First-principles data

With r²SCAN+rVV10, we obtain for LiCl(100) [Fm-3m] on NiF2(100) [P42/mnm] a work of separation W_sep of 0.423 J/m², a d_min (film–substrate) of 1.84 angstrom and a dipole potential step across the interface of -0.771 eV.

Calculations on Pm-3m ScF3(110) on I4/mmm Bi2O2Se(103), fit 2 with r²SCAN+rVV10 yield a work of separation W_sep of 0.804 J/m², a d_min (film–substrate) of 2.03 angstrom and a dipole potential step across the interface of 2.93 eV.

Calculations on P63/mmc Mg(0001) on R-3m Sb(0001) with r²SCAN+rVV10 yield a work of separation W_sep of 0.632 J/m², a d_min (film–substrate) of 2.85 angstrom and a contact potential difference of -0.398 eV.

With r²SCAN+rVV10, we obtain for In(101) [I4/mmm] on ZnTe(111)B [F-43m], fit 2 (remark: this method failed a lab check: work of separation) a work of separation W_sep of 0.741 J/m².

Calculations on C2/c Nb2O5(100) on Pnma GdAlO3(001) with r²SCAN+rVV10 yield a work of separation W_sep of 1.28 J/m², a d_min (film–substrate) of 1.99 angstrom and a dipole potential step across the interface of 0.854 eV.

With r²SCAN+rVV10, we obtain for Au(111) [Fm-3m] on Mg3Sb2(0001) [P-3m1] (remark: this method failed a lab check: work of separation) a work of separation W_sep of 1.63 J/m².

With r²SCAN+rVV10, we obtain for ZnSe(100) [F-43m] on NaN3(01-12) [R-3m] a work of separation W_sep of 0.391 J/m², a d_min (film–substrate) of 2.18 angstrom and a dipole potential step across the interface of 1.31 eV.

Calculations on Mo2N(001) [I41/amd] on BeS(100) [F-43m] with r²SCAN+rVV10 (remark: this method failed a lab check: work of separation) yield a work of separation W_sep of 1.77 J/m².

Calculations on P42/mnm RuO2(100) on P42/mnm ZnF2(100), fit 4 with r²SCAN+rVV10 (remark: this method failed a lab check: work of separation) yield a work of separation W_sep of 2.26 J/m².

With r²SCAN+rVV10, we obtain for PdCoO2(0001) [R-3m] on TeO3(0001) [R-3c] (remark: this method failed a lab check: work of separation) a work of separation W_sep of 3.53 J/m².

Calculations on Pt3Ge(112) [I4/mcm] on MoO3(100) [Pnma] with r²SCAN+rVV10 (remark: this method failed a lab check: work of separation) yield a work of separation W_sep of 0.665 J/m².

Calculations on Ti3Al(0001) [P63/mmc] on B6P(0001) [R-3m] with r²SCAN+rVV10 (remark: this method failed a lab check: work of separation) yield a work of separation W_sep of 5.08 J/m².

Calculations on W(110) [Pm-3n] on BaSnO3(110) [Pm-3m] with r²SCAN+rVV10 (remark: this method failed a lab check: work of separation) yield a work of separation W_sep of 3.04 J/m².

With r²SCAN+rVV10, we obtain for BaO2(001) [I4/mmm] on CaZrO3(100) [Pnma] a work of separation W_sep of 0.876 J/m², a d_min (film–substrate) of 2.22 angstrom and a dipole potential step across the interface of -1.86 eV.

Calculations on R-3m RbPrSe2(10-14) on P42/mnm TiO2(100) with r²SCAN+rVV10 yield a work of separation W_sep of 0.674 J/m², a d_min (film–substrate) of 2.44 angstrom and a dipole potential step across the interface of -1.16 eV.

Calculations on ThNi2(0001) [P6/mmm] on SrO(100) [Fm-3m], fit 2 with r²SCAN+rVV10 (remark: this method failed a lab check: work of separation) yield a work of separation W_sep of 1.22 J/m².

With r²SCAN+rVV10, we obtain for Cu(111) on Ti2N(101) (anti-rutile structure) a work of separation W_sep of 2.84 J/m², a min(W_sep, 2γ_metal) of 2.84 J/m², a contact angle of 57.7 degrees and an interfacial separation of 2.06 angstrom.

With r²SCAN+rVV10, we obtain for NbAu2(10-11) [P6/mmm] on AlGaN2(010) [Pmc21] [wurtzite (10-10)] (remark: this method failed a lab check: work of separation) a work of separation W_sep of 2.64 J/m².

Calculations on TiN(100) [Fm-3m] on Hf2Si(001) [I4/mcm] with r²SCAN+rVV10 yield a work of separation W_sep of 3.28 J/m², a d_min (film–substrate) of 2.24 angstrom and a contact potential difference of -1.52 eV.

With r²SCAN+rVV10, we obtain for NaCl(110) [Fm-3m] on AlSb(110) [F-43m], fit 2 a work of separation W_sep of 0.271 J/m², a d_min (film–substrate) of 2.33 angstrom and a dipole potential step across the interface of -1.67 eV.

With r²SCAN+rVV10, we obtain for P3121 BeF2(10-11) on F-43m GaP(110) a work of separation W_sep of 0.361 J/m², a d_min (film–substrate) of 2.04 angstrom and a dipole potential step across the interface of 0.485 eV.

Calculations on P63/mmc Cd(0001) on P63mc AlN(10-10) with r²SCAN+rVV10 (remark: this method failed a lab check: work of separation) yield a work of separation W_sep of 1.35 J/m².

Calculations on CuAlS2(110) [I-42d] on Si(100) [Fd-3m], fit 3 with r²SCAN+rVV10 yield a work of separation W_sep of 0.991 J/m², a d_min (film–substrate) of 2.21 angstrom and a dipole potential step across the interface of -0.0281 eV.

Calculations on Imm2 Cu2GeTe3(010) on F-43m GaSb(110) with r²SCAN+rVV10 (remark: this method failed a lab check: work of separation) yield a work of separation W_sep of 1.02 J/m².